Calculated properties

| Compound | Symmetry | Case | Theory | Remark | Workfunction [eV] |
|---|---|---|---|---|---|
| AgAl | Fd-3m, no. 227 | (001) slab, 8.0-Å-thick slab | r²SCAN+D4 | - | 4.37 |
| Ta10Nb | - | slab cut parallel to the (001) plane, around 7 Å thick, {510} surface in the parent cubic setting, substitutional W on the outermost Ta sites | DFT (PBEsol) | - | 4.03 |
| Ta5Rh4Pd | P4/mmm, no. 123 | (110) slab, 8.0-Å-thick slab | DFT (PBEsol) | - | 4.50 |
| AgIn12Bi6 | R-3, no. 148 | (10-11) slab, 16.2-Å-thick slab | BEEF-vdW | - | 4.07 |
| YbPdZn | Pnma | (001) surface, 11.7 Å film | r2SCAN meta-GGA | - | 2.84 |
| Zr2ZnAl | Amm2, no. 38 | (010) slab, 6.7-Å-thick slab | DFT-LDA | - | 3.65 |
| TiNb2Cu | P4mm, no. 99 | (110) slab, 4.6-Å-thick slab | DFT (PBEsol) | - | 4.37 |
| IrNi5 | P-62m, no. 189 | (10-10) slab, 15.0-Å-thick slab | HSE03 | doubtful | 4.23 |
| AuCu2Zn | I4/mmm, no. 139 | (100) slab, 5.6-Å-thick slab | rMS-RPBEl | - | 4.41 |
| Sr2Ca6Ir | Fm-3m, no. 225 | (111) slab, 19.5-Å-thick slab | SG4 | - | 2.69 |
| Y3ScIn4 | - | slab cut parallel to the (110) plane, ca. 10 Å thick, outermost indium exchanged for aluminum | DFT-LDA | - | 3.18 |
| Mo3GeSi5 | Imm2, no. 44 | (010) slab, 9.6-Å-thick slab | HSE06 hybrid DFT | - | 4.71 |